third transition state in the aqueous cleavage of the Si-N bond of Si(NH2)2(OH)-NH2 (a cluster model of silicon nitride) by two HF, 3 further explicit waters, etchant at 1 mol/L, its parts already together, associative path; at this point: Si-N breaks / B3LYP-D4/C-PCM / Si–N_LG distance (LG: leaving group) 2.935 Å / magnitude of the imaginary wavenumber 124 1/cm
transition state of the gas-phase ligand exchange Sn(N(CH3)2)4 + Si2H6 → SnH(N(CH3)2)3 + CH3N(CH3)SiH2SiH3, via the spin-singlet route / ωB97X-D3(BJ) / d(Si–N) of the forming bond 1.96 Å / Mayer bond order between the bond-forming Si and N atoms 0.65
second intermediate of the Si(NH2)2(OH)–NHSiH3 cluster (modelling silicon nitride) during hydrolytic cleavage of its Si–N bond in water, 4 further explicit waters, in pure water, associative path; at this point: adduct / B3LYP-D4/C-PCM / Si–N_LG distance (LG: leaving group) 1.742 Å
the first transition state in the aqueous cleavage of the Si-N bond of SiF3-NHSiH3 (a cluster model of silicon nitride) by H3PO4, 4 further explicit waters, etchant at 1 mol/L, associative path; at this point: Si-O forms / B3LYP-D4/C-PCM / Si–N_LG distance (LG: leaving group) 1.669 Å / magnitude of the imaginary wavenumber 31 1/cm / incipient Si–O bond length 2.685 Å / angle between the incoming and leaving groups at the reaction center 79 deg
second saddle point on the pathway for aqueous-phase Si–N cleavage by H3PO4 in a Si(NH2)3–NH2 cluster representing silicon nitride, no further explicit waters, etchant at 1 mol/L, associative path; at this point: Si-N breaks / B3LYP-D4/C-PCM / Si–N_LG distance (LG: leaving group) 3.112 Å / magnitude of the imaginary wavenumber 105 1/cm
first transition state for Si-N bond cleavage in the silicon nitride cluster model Si(NH2)2(OH)-NHSiH3 by H3PO4 in water, no further explicit waters, etchant at 1 mol/L, associative path; at this point: Si-O forms and H transfer / B3LYP-D4/C-PCM / Si–N_LG distance (LG: leaving group) 1.692 Å / magnitude of the imaginary wavenumber 60 1/cm / incipient Si–O bond length 2.609 Å / angle between the incoming and leaving groups at the reaction center 79 deg
the first intermediate in the aqueous cleavage of the Si-N bond of Si(OH)3-NH2 (a cluster model of silicon nitride) by OH⁻, 2 further explicit waters, etchant at 1 mol/L, associative path; at this point: adduct / B3LYP-D4/C-PCM / Si–N_LG distance (LG: leaving group) 1.768 Å
second intermediate of the SiF3–NHSiH3 cluster (modelling silicon nitride) during acid hydrolysis of its Si–N bond with H3O⁺ in water, 6 further explicit waters, etchant at 1 mol/L, associative path; at this point: adduct / B3LYP-D4/C-PCM / Si–N_LG distance (LG: leaving group) 1.736 Å / Si–O distance to the incoming group 1.690 Å / angle between the newly formed bond and the leaving-group bond 125 deg
INT3 species formed when water, helped by H3PO4, cleaves the Si-N bond of the silicon nitride cluster model SiF3-NHSi(NH2)3 in aqueous solution, 3 further explicit waters, etchant at 1 mol/L, associative path; at this point: adduct / B3LYP-D4/C-PCM / Si–N_LG distance (LG: leaving group) 1.939 Å / Si–O distance to the incoming group 1.657 Å / angle between the newly formed bond and the leaving-group bond 87 deg
third transition state in the aqueous cleavage of the Si-N bond of Si(CH3)2(NH2)-NHSiH3 (a cluster model of SiCN) by HF with HCl, 3 further explicit waters, etchant at 1 mol/L, its parts already together, associative path; at this point: Si-N breaks / B3LYP-D4/C-PCM (remark: the vibrations don't confirm a saddle) / Si–N_LG distance (LG: leaving group) 2.610 Å / magnitude of the imaginary wavenumber 16 1/cm
first transition state for breaking the Si-N bond between Si(NH2)(OH)2 and NH2 (SiN cluster model) by HF together with H3PO4 in aqueous solution, 3 further explicit waters, etchant at 1 mol/L, its parts already together, associative path; at this point: Si-O forms / B3LYP-D4/C-PCM / Si–N_LG distance (LG: leaving group) 1.839 Å / magnitude of the imaginary wavenumber 70 1/cm / incipient Si–O bond length 2.654 Å / angle between the incoming and leaving groups at the reaction center 169 deg
third intermediate in the aqueous cleavage of the Si-N bond of Si(OH)3-NHSiH3 (a cluster model of silicon nitride) by water, 4 further explicit waters, in pure water, associative path; at this point: adduct / B3LYP-D4/C-PCM / Si–N_LG distance (LG: leaving group) 2.031 Å
fourth intermediate in the aqueous cleavage of the Si-N bond of SiF3-N(CH3)SiH3 (a cluster model of SiCN) by water (helped by H3PO4), 3 further explicit waters, etchant at 1 mol/L, associative path; at this point: adduct / B3LYP-D4/C-PCM / Si–N_LG distance (LG: leaving group) 1.971 Å / Si–O distance to the incoming group 1.650 Å / angle between the newly formed bond and the leaving-group bond 87 deg
TS2 (Si–N hydrolysis assisted by H3PO4, SiBN model cluster SiF3-NHBH2, aqueous phase), 3 further explicit waters, etchant at 1 mol/L, associative path; at this point: H transfer / B3LYP-D4/C-PCM / Si–N_LG distance (LG: leaving group) 1.745 Å / magnitude of the imaginary wavenumber 462 1/cm
the second intermediate in the aqueous cleavage of the Si-N bond of Si(NHSiH3)F2-NHSiH3 (a cluster model of silicon nitride) by OH⁻ with N(CH3)4⁺, 3 further explicit waters, etchant at 1 mol/L, its parts already together, associative path; at this point: adduct / B3LYP-D4/C-PCM / Si–N_LG distance (LG: leaving group) 2.022 Å / Si–O distance to the incoming group 1.635 Å / angle between the newly formed bond and the leaving-group bond 92 deg
first transition state for H3PO4-assisted hydrolysis of the Si–N bond in the silicon nitride cluster model SiF3-NHSi(NH2)3 in aqueous solution, 3 further explicit waters, etchant at 1 mol/L, associative path; at this point: Si-O forms / B3LYP-D4/C-PCM / Si–N_LG distance (LG: leaving group) 1.674 Å / magnitude of the imaginary wavenumber 80 1/cm / incipient Si–O bond length 3.153 Å / angle between the incoming and leaving groups at the reaction center 83 deg
first intermediate in the aqueous cleavage of the Si-N bond of Si(OSiH3)2(NH2)-NHSiH3 (a cluster model of silicon oxynitride) by water (helped by NH3), 3 further explicit waters, etchant at 1 mol/L, associative path; at this point: adduct / B3LYP-D4/C-PCM / Si–N_LG distance (LG: leaving group) 1.742 Å
third intermediate in the aqueous cleavage of the Si-N bond of Si(NH2)2(OH)-NHSiH3 (a cluster model of silicon nitride) by acid hydrolysis with H3O⁺, 1 further explicit water, etchant at 1 mol/L, associative path; at this point: adduct / B3LYP-D4/C-PCM / Si–N_LG distance (LG: leaving group) 1.992 Å
Si(OH)2F-NHSiH3 cluster (model of Si3N4) at the intermediate of aqueous Si-N bond cleavage by the H2F3⁻ anion, 3 further explicit waters, etchant at 1 mol/L, associative path; at this point: adduct / B3LYP-D4/C-PCM / Si–N_LG distance (LG: leaving group) 1.966 Å